Simulation summary

[rev-vdW-DF2] elementary step Rh(acac)3* → Rh(acac)2* + acac* on Rh(211) with 0.6 CH3 nm⁻² preadsorbed, 1.78 nm² cell, acac: acetylacetonate (remark: this method missed its lab check on clean surfaces' barriers; DFT didn't follow the whole path): activation barrier from the adsorbed reactant = 0.92 eV
[rev-vdW-DF2] reaction Ru(Me-amd)2(CO)2* → Ru(Me-amd)2(CO)* + CO* on Ru(10-15) precovered with 5.9 O per nm², 1.69 nm² cell, Me-amd: N,N'-dimethylacetamidinate (remark: this method missed its lab check on clean surfaces' barriers; the layer rearranges into a higher form than its reference, and a lower one may exist; the search may have missed a lower arrangement of the layer; only an estimate, as no saddle converged): activation barrier from the adsorbed reactant = 0.63 eV, energy of the transition state relative to the gas-phase reactant = -3.25 eV
[r2SCAN+rVV10//rev-vdW-DF2] H-elimination step cyclo[CCCHCH(O)CHCH]* → cyclo[CCCHCCH(O)CH]* + H* on an Ir(100) slab (remark: the same calculation in rev-vdW-DF2 missed its lab check): activation barrier from the adsorbed reactant = 1.46 eV